{"formula": "surface-fluorinated monoclinic HfO₂(001) bearing 7.6 bridging fluorine atoms per square nanometer", "case": "N atom (bonded to 2 C and Si, and to Hf of the surface) of intact adsorbed SiMe2(NMe2)2, adsorbed at a surface density of 0.95 × 10¹⁴ per cm²", "xc": "r2SCAN on r2SCAN+rVV10 geometries", "remark": "one of several forms of this termination; the surface is metastable, as it has a lower form", "Bader charge of N (ground state) [e]": -1.44, "Bader charge of N (with the core hole, counting its charge) [e]": -1.29, "adsorbate's gain of Bader electrons with the core hole (which overstates the charge transfer)": 0.16}